Substitutional Be on the Al site (site 1 of 2) in D022 Al3Ta (1/27 substitution) was studied in PET-MAD-S 1.6 (machine-learned potential), where its substitution energy equals 0.53 eV. Sn3Mg4 [Immm] was studied in MACE-MPA-0 (machine-learned potential), where its ΔE_f equals -0.11 eV atom⁻¹. Within GGA-PBEsol, a neutral Nb-on-Hf antisite (site 2 of 2) in Hf2ZrNbN4 [Pmm2] (32-atom cell, from the pure elements) is found to have a formation energy E_f of 1.35 eV. Within GGA-PBEsol, Cu2LiKBr4 [I222] is found to have an electron effective mass m* of 0.54 m₀. Within GGA-PBEsol, substitutional P on the O site (site 7 of 8) in Nb3AgO8 [Cm] (1/24 substitution) is found to have a substitution energy of 5.79 eV. Within GAM, a (11-20)-oriented GaCr2N surface [R3m] (film 8.5 angstroms in thickness) (remark: doubtful: the cells may be in different spin or electronic states, so their differences needn't come from the stated change) is found to have a D(E) averaged from about 0.2 eV below to about 0.2 eV above E_F of 0.626 states/eV per atom and a spin polarisation near the Fermi level of 20.31 %. ZrSrSb2O8 [Cmmm] was studied in r²SCAN+rVV10, where its direction-averaged hole mass m_h (harmonic mean) equals 2.676 m₀. Within HSE, V substituting for Y (site 2 of 2) in YSi3 [I4/mmm] (1 in 8) (remark: doubtful) is found to have a substitution energy of 2.48 eV. W substituting for Ti in β-Al2TiO5 [Cmcm] (1 in 6) was studied in r²SCAN, where its a equals 3.591 Å, its cell length b equals 9.372 Å, its cell parameter along the c axis equals 9.746 Å, its average nearest-neighbor distance at the 6-coordinate dopant site equals 2.021 Å and its ΔV_atom/V_atom equals 1.010 %. A neutral H interstitial defect in GaAgSc [P31m] (27-atom simulation cell, with respect to the elemental phases) was studied in r²SCAN, where its formation energy E_f equals -0.09 eV. Within r²SCAN, substitutional N on the O site in YFrO2 [P6_3/mmc] (1/16 substitution) (remark: doubtful) is found to have a highest spin moment of any atom of 0.776 μ_B. a (1 0 0)-oriented NbRbFr2Te4 surface [I-42m] (film 13.8 angstroms in thickness) was studied in HSE (remark: doubtful: the cells may differ in a second way, such as a distortion that only some of them made, so their differences needn't come from the stated change), where its calculated E_g equals 1.80 eV. The (100) surface of Cs2PtF4Cl2 [I4/mmm] (13.9 Å film) was studied in HSE, where its calculated direct gap E_g,dir equals 3.702 eV. Within HISS, a (11-20)-oriented GaBiO3 surface [R-3] (film 5.2 angstroms in thickness) (remark: doubtful: it includes the strain energy of another functional's geometry) is found to have a surface energy γ of 0.39 J/m². Within r²SCAN, a (0 1 0)-oriented CdAg2GeSe3Te surface [Cm] (film 12.6 angstroms in thickness) is found to have a CBM depth below vacuum of 4.67 eV. Within PBEsol+DMFT, GaInTi6O2 [Amm2] is found to have a calculated E_g of 0.00 eV. Substitutional Cd on the Zn site (site 1 of 2) in Zn2MgTe3 [P2_1] (1/8 substitution) was studied in GGA-PBEsol, where its substitution energy equals 0.07 eV. Within SOGGA, a (0 0 1)-oriented SnRh2 surface [Pnma] (film 8.0 angstroms in thickness) is found to have a calculated E_g of 0.00 eV. SrLa3Pd4As4 [C2/m] was studied in HSE, where its calculated E_g equals 0.00 eV. Ga2InAlO6 [P3_1] was studied in MACE-MPA-0 (machine-learned potential), where its K_0 equals 60 GPa. Within HSE, ZnFe2Ba3O9 [P-3m1] is found to have a highest spin moment of any atom of 3.159 μ_B. V8Ga4B3C [R3m] was studied in r²SCAN, where its ΔE_f equals -0.45 eV atom⁻¹. Within HSE, a neutral vacant S site (site 2 of 6) in HgCd2Mg3S6 [Cm] (36-atom supercell) is found to have a calculated largest gap near E_F of 3.004 eV and a calculated energy gap between occupied and unoccupied states of 3.004 eV. a (0 0 1)-oriented SnSrRb2Te4 surface [I-42m] (film 15.9 angstroms in thickness) was studied in PBEsol+D3(BJ), where its ionization potential (IP) equals 5.03 eV.